Calculated properties

Compound  Space group  Theory  Result
MgLu$_2$HfO$_6$ (magnesium lutetium hafnium oxide)  R$\bar{3}$, No. 148  DFT-PBEsol  shear modulus (Hill average) 70.92 GPa; Young's modulus (Hill average) 176.8 GPa; elastic constant C11 329.7 GPa; elastic constant C12 122.1 GPa; elastic constant C13 41.65 GPa
BeSe (beryllium selenide)  P4/nmm, No. 129  HSE06+D3  lowest optical phonon at the zone centre (negative if imaginary) 136.8 cm⁻¹